{"compound": "fluorinated m-HfO2(-111) slab with 18.3 F atoms per nm² of surface", "system": "surface Hf atom (bonded to 4 F and 4 O; 2.2 Å below the adsorbate-free surface's top heavy atom) beside intact adsorbed Mo(CO)6, surface coverage 0.76 nm⁻²", "method": "r²SCAN on r²SCAN+rVV10 geometries", "remark": "the surface is metastable, as it has a lower form; a bond of the surface opens", "ground-state q_Bader(Hf) [e]": 2.73}